First-principles data

1. C₁₁H₉N₅O (P2₁, No. 4): r2SCAN+rVV10 shifted to the HSE06 gap long-wavelength index of refraction 1.81, high-frequency dielectric constant 3.28, index of refraction at 589 nm 1.86, double refraction at long wavelengths 0.209, birefringence at 589 nm 0.224, Abbe number (νd) 22
2. FeV6Sb3O24 (R3): r2SCAN+U shifted to the HSE06 gap long-wavelength index of refraction 1.94, high-frequency dielectric constant 3.76, index of refraction at 589 nm 2.00, double refraction at long wavelengths 0.009, birefringence at 589 nm 0.010, Abbe number (νd) 20
3. Ag2ZnPdF6 (P21/c): r2SCAN shifted to the HSE06 gap long-wavelength index of refraction 1.81, high-frequency dielectric constant 3.27, index of refraction at 589 nm 1.87, double refraction at long wavelengths 0.066, birefringence at 589 nm 0.091, Abbe number (νd) 16
4. BaAgCoF6 (P1): r2SCAN+U shifted to the HSE06 gap long-wavelength index of refraction 1.66, high-frequency dielectric constant 2.76, index of refraction at 589 nm 1.69, double refraction at long wavelengths 0.068, birefringence at 589 nm 0.080, Abbe number (νd) 28
5. RbNdSe4 (P4/nbm): r2SCAN+rVV10 shifted to the HSE06 gap long-wavelength index of refraction 2.55, high-frequency dielectric constant 6.51, index of refraction at 589 nm 2.84, double refraction at long wavelengths 0.484, birefringence at 589 nm 0.677, direct optical absorption onset E_onset at 1 μm⁻¹ 2.30 eV
6. AcHgIO6 (P312): r2SCAN shifted to the HSE06 gap long-wavelength index of refraction 1.93, high-frequency dielectric constant 3.71, index of refraction at 589 nm 1.96, double refraction at long wavelengths 0.062, birefringence at 589 nm 0.067, Abbe number (νd) 33
7. Cs₂CoBr₂F₂ (C2/m, No. 12): r2SCAN+U+rVV10 shifted to the HSE06 gap long-wavelength index of refraction 1.70, high-frequency dielectric constant 2.88, index of refraction at 589 nm 1.72, double refraction at long wavelengths 0.061, birefringence at 589 nm 0.069, Abbe number (νd) 43
8. C₂₂H₂₈Cl₆O₂Sn₂ (P1̄, No. 2): r2SCAN+rVV10 shifted to the HSE06 gap long-wavelength index of refraction 1.78, high-frequency dielectric constant 3.18, index of refraction at 589 nm 1.83, double refraction at long wavelengths 0.199, birefringence at 589 nm 0.246, Abbe number (νd) 20
9. RbCmSe₄ (P4/nbm, No. 125): r2SCAN+rVV10 shifted to the HSE06 gap long-wavelength index of refraction 2.60, high-frequency dielectric constant 6.74, index of refraction at 589 nm 2.89, double refraction at long wavelengths 0.528, birefringence at 589 nm 0.757, direct optical absorption onset E_onset at 1 μm⁻¹ 2.36 eV
10. Ra2BiAt (R-3m): r2SCAN+rVV10 shifted to the HSE06 gap long-wavelength index of refraction 2.67, high-frequency dielectric constant 7.12, index of refraction at 589 nm 2.84, double refraction at long wavelengths 0.069, birefringence at 589 nm 0.379, direct optical absorption onset E_onset at 1 μm⁻¹ 1.23 eV
11. Li5PuSe4 (Immm): r2SCAN shifted to the HSE06 gap long-wavelength index of refraction 2.10, high-frequency dielectric constant 4.40, index of refraction at 589 nm 2.17, double refraction at long wavelengths 0.109, birefringence at 589 nm 0.134, Abbe number (νd) 19
12. Ba₃La₂UAs₆ (C2/m, No. 12): r2SCAN+rVV10 shifted to the HSE06 gap long-wavelength index of refraction 3.40, high-frequency dielectric constant 11.6, index of refraction at 589 nm 3.46, double refraction at long wavelengths 0.170, birefringence at 589 nm 0.444, direct optical absorption onset E_onset at 1 μm⁻¹ 1.15 eV
13. ordered Ba₀.₅Ca₀.₅Te (R3m, No. 160): r2SCAN+rVV10 shifted to the HSE06 gap long-wavelength index of refraction 2.40, high-frequency dielectric constant 5.74, index of refraction at 589 nm 2.59, double refraction at long wavelengths 0.094, birefringence at 589 nm 0.147, direct optical absorption onset E_onset at 1 μm⁻¹ 2.83 eV
14. Pb₂TiVO₆ (I4mm, No. 107): r2SCAN+U shifted to the HSE06 gap long-wavelength index of refraction 2.26, high-frequency dielectric constant 5.09, index of refraction at 589 nm 2.33, double refraction at long wavelengths 0.082, birefringence at 589 nm 0.082, Abbe number (νd) 25
15. TlZnPdF₆ (Imma, No. 74): r2SCAN shifted to the HSE06 gap long-wavelength index of refraction 1.79, high-frequency dielectric constant 3.19, index of refraction at 589 nm 1.88, double refraction at long wavelengths 0.184, birefringence at 589 nm 0.329, direct optical absorption onset E_onset at 1 μm⁻¹ 3.17 eV
16. Li₂FeF₆ (P4₂/mnm, No. 136): r2SCAN+U shifted to the HSE06 gap long-wavelength index of refraction 1.67, high-frequency dielectric constant 2.79, index of refraction at 589 nm 1.73, double refraction at long wavelengths 0.143, birefringence at 589 nm 0.172, direct optical absorption onset E_onset at 1 μm⁻¹ 3.25 eV